Ta-Pt-Ti compound Ta2PtTi3 (R-3m, #166) by HISS -> calculated band gap E_g 0.0 eV
Na2SrPbBr6 (R3) by HSE06 -> calculated lowest direct band-gap energy E_dir 4.871 eV
hafnium monosilicide (HfSi) (F-43m, #216) by r2SCAN-L (remark: doubtful: it includes the strain energy of another functional's geometry) -> total energy with respect to the Cmcm structure 1179 meV/atom
Ga6ZnSiN8 (P-42m, #111) by PET-MAD-S 1.6 (machine-learned potential) -> bulk modulus K 190 GPa